Task: estimate the DD-RSH-CAM result for interstitial H in dehydroxylated pyrophyllite (Al2Si4O11) [P-1].
Answer: transition level above valence band (+1/-1) 6.17 eV and transition level below conduction band (+1/-1) 2.96 eV

Q: What does HSE06 give for the point defect O(i) in celestine (SrSO4) [#62]?
A: The transition level above valence band (+2/+1) is 0.57 eV, the transition level below conduction band (+2/+1) is 7.52 eV, the transition level above valence band (+1/0) is 1.39 eV, the transition level below conduction band (+1/0) is 6.70 eV, the transition level above valence band (0/-2) is 3.72 eV and the transition level below conduction band (0/-2) is 4.37 eV.